Simulation summary

At the CCSD(T)//ωB97X-D3(BJ) level, the gas-phase dissociative ionization e⁻ + AlHMe2 → AlMe2 + H⁺ + 2 e⁻ (remark: not checked against measurements) shows a 0 K thermochemical limit for the reaction of 17.24 eV. At the ωB97M-V//ωB97X-D3(BJ) level, the gas-phase dissociative electron attachment e⁻ + IrCp(CO)(NH3) → IrCp(NH3)⁻ (rearranged) + CO (remark: not checked against measurements) shows a 0 K thermochemical limit for the reaction of 2.54 eV. At the r²SCAN-D4//ωB97X-D3(BJ) level, the gas-phase dissociative electron attachment e⁻ + SiMe3(NEtMe) → SiMe3⁻ + NEtMe (remark: not checked against measurements) shows a 0 K thermochemical limit for the reaction of 2.97 eV. At the PBE0-D3(BJ)//ωB97X-D3(BJ) level, the gas-phase ion-pair formation e⁻ + MoCpH → MoH⁺ + Cp⁻ + e⁻ (remark: not checked against measurements; a ground state's spin is unsure) shows a 0 K thermochemical limit for the reaction of 8.92 eV. At the ωB97M-V//ωB97X-D3(BJ) level, the gas-phase dissociative ionization e⁻ + InH(NEt2) → InH + NEt2⁺ (rearranged) + 2 e⁻ (remark: not checked against measurements) shows a 0 K thermochemical limit for the reaction of 6.13 eV. At the B2GP-PLYP-D3(BJ)//ωB97X-D3(BJ) level, MoF2⁻ formation by electron attachment to gas-phase MoF3 with loss of a neutral fluorine atom (remark: not checked against measurements; a ground state's spin is unsure) shows a 0 K thermochemical limit for the reaction of 4.07 eV. According to r²SCAN-D4//ωB97X-D3(BJ), the gas-phase ion-pair formation e⁻ + MoCl(OMe) → MoCl⁻ + OCH3⁺ (rearranged) + e⁻ (remark: not checked against measurements; a ground state's spin is unsure) has a 0 K thermochemical limit for the reaction of 9.73 eV. At the r²SCAN-D4//ωB97X-D3(BJ) level, the gas-phase dissociative ionization e⁻ + SiH2(nBu) → SiH(nBu) + H⁺ + 2 e⁻ (remark: not checked against measurements) shows a 0 K thermochemical limit for the reaction of 16.63 eV. At the PBE0-D3(BJ)//ωB97X-D3(BJ) level, the gas-phase dissociative ionization e⁻ + SiF(OMe) → Si(OMe)⁺ + F + 2 e⁻ (remark: not checked against measurements) shows a 0 K thermochemical limit for the reaction of 12.65 eV. According to PBE0-D3(BJ)//ωB97X-D3(BJ), electron-attachment-induced OH loss from gas-phase WCl5(OH) giving WCl5⁻ (remark: not checked against measurements) has a 0 K thermochemical limit for the reaction of -0.47 eV. At the B2GP-PLYP-D3(BJ)//ωB97X-D3(BJ) level, the gas-phase dissociative electron attachment e⁻ + GeCl3(dmae) → GeCl2(dmae)⁻ (rearranged) + Cl (dmae: 2-dimethylaminoethoxo) (remark: not checked against measurements) shows a 0 K thermochemical limit for the reaction of 0.59 eV. According to ωB97M-V//ωB97X-D3(BJ), the electron-impact fragmentation of Ir(OAc)2 gas into the positive ion Ir(OAc)⁺ and the negative ion OAc⁻ (remark: not checked against measurements) has a 0 K thermochemical limit for the reaction of 9.50 eV. According to r²SCAN-D4//ωB97X-D3(BJ), the gas-phase EI fragmentation Ag(PH3) + e⁻ → [PH3]⁺ + Ag + 2e⁻ (remark: not checked against measurements) has a 0 K thermochemical limit for the reaction of 10.00 eV. According to CCSD(T)//ωB97X-D3(BJ), the gas-phase ion-pair formation e⁻ + GaMe2(NHMe) → GaMe(NHMe)⁺ + CH3⁻ + e⁻ (remark: not checked against measurements) has a 0 K thermochemical limit for the reaction of 9.46 eV. At the r²SCAN-D4//ωB97X-D3(BJ) level, the gas-phase dissociative electron attachment e⁻ + WPhCl5 → WPhCl4 + Cl⁻ (remark: not checked against measurements) shows a 0 K thermochemical limit for the reaction of -1.47 eV. At the B2GP-PLYP-D3(BJ)//ωB97X-D3(BJ) level, the gas-phase dissociative electron attachment e⁻ + BuPO3H2 → CH3CH2CH2CH2PO2OH + H⁻ (parent molecule: butylphosphonic acid) (remark: not checked against measurements) shows a 0 K thermochemical limit for the reaction of 4.27 eV. At the PBE0-D3(BJ)//ωB97X-D3(BJ) level, the dissociative attachment process e + MnCl3 → Cl⁻ + MnCl2 in the gas phase (remark: not checked against measurements) shows a 0 K thermochemical limit for the reaction of -1.78 eV. According to ωB97M-V//ωB97X-D3(BJ), the gas-phase dissociative electron attachment e⁻ + WO2(NMe2)2 → WO2(NMe2)⁻ + NMe2 (remark: not checked against measurements) has a 0 K thermochemical limit for the reaction of 1.98 eV. At the B2GP-PLYP-D3(BJ)//ωB97X-D3(BJ) level, the gas-phase dissociative electron attachment e⁻ + GaO(OH) → Ga(OH) + O⁻ (remark: not checked against measurements) shows a 0 K thermochemical limit for the reaction of 1.90 eV. At the r²SCAN-D4//ωB97X-D3(BJ) level, the gas-phase reaction e + WFCl → WCl + F⁺ + 2e (remark: not checked against measurements; includes a large, rough spin-orbit shift; a ground state's spin is unsure) shows a 0 K thermochemical limit for the reaction of 23.18 eV. At the ωB97M-V//ωB97X-D3(BJ) level, the gas-phase dissociative ionization e⁻ + SiF3(dmae) → SiF3 + dmae⁺ (rearranged) + 2 e⁻ (dmae: 2-dimethylaminoethoxo) (remark: not checked against measurements) shows a 0 K thermochemical limit for the reaction of 10.49 eV. According to ωB97M-V//ωB97X-D3(BJ), the gas-phase dissociative electron attachment e⁻ + MgH(OiPr) → Mg(OiPr) + H⁻ (remark: not checked against measurements) has a 0 K thermochemical limit for the reaction of 2.31 eV. At the B2GP-PLYP-D3(BJ)//ωB97X-D3(BJ) level, the gas-phase ion-pair formation e⁻ + Ga(MeCp) → Ga⁺ + MeCp⁻ + e⁻ (remark: not checked against measurements) shows a 0 K thermochemical limit for the reaction of 7.93 eV. According to ωB97M-V//ωB97X-D3(BJ), the gas-phase dissociative electron attachment e⁻ + GeH3(NEt2) → GeH2(NEt2) + H⁻ (remark: not checked against measurements) has a 0 K thermochemical limit for the reaction of 2.56 eV. At the PBE0-D3(BJ)//ωB97X-D3(BJ) level, the gas-phase dissociative ionization e⁻ + allyl → C2H3⁺ + CH2 + 2 e⁻ (parent molecule: allyl radical) (remark: not checked against measurements) shows a 0 K thermochemical limit for the reaction of 14.04 eV. According to ωB97M-V//ωB97X-D3(BJ), the gas-phase reaction e + IrCl2Br2 → IrClBr2 + Cl⁺ + 2e (remark: not checked against measurements; a ground state's spin is unsure) has a 0 K thermochemical limit for the reaction of 15.17 eV. According to B2GP-PLYP-D3(BJ)//ωB97X-D3(BJ), the gas-phase dissociative ionization e⁻ + SeH(NMe2) → SeH⁺ + NMe2 + 2 e⁻ (remark: not checked against measurements) has a 0 K thermochemical limit for the reaction of 11.72 eV. At the B2GP-PLYP-D3(BJ)//ωB97X-D3(BJ) level, the gas-phase dissociative ionization e⁻ + Rh(NH2)(chd) → Rh(chd) + NH2⁺ + 2 e⁻ (chd: 1,3-cyclohexadiene) (remark: not checked against measurements) shows a 0 K thermochemical limit for the reaction of 14.86 eV. At the B2GP-PLYP-D3(BJ)//ωB97X-D3(BJ) level, the gas-phase dissociative electron attachment e⁻ + SiHFCl2 → SiFCl2⁻ + H (remark: not checked against measurements) shows a 0 K thermochemical limit for the reaction of 1.20 eV. At the PBE0-D3(BJ)//ωB97X-D3(BJ) level, the gas-phase reaction e + SiH2(SH) → SiH(SH) + H⁺ + 2e (remark: not checked against measurements) shows a 0 K thermochemical limit for the reaction of 15.98 eV. According to PBE0-D3(BJ)//ωB97X-D3(BJ), the gas-phase ion-pair formation e⁻ + SiHMe2Cl → SiMe2Cl⁺ + H⁻ + e⁻ (remark: not checked against measurements) has a 0 K thermochemical limit for the reaction of 9.93 eV. At the CCSD(T)//ωB97X-D3(BJ) level, the gas-phase electron-impact dissociative ionization e + WCl2(OH) → WCl2⁺ + OH + 2e (remark: not checked against measurements) shows a 0 K thermochemical limit for the reaction of 12.79 eV.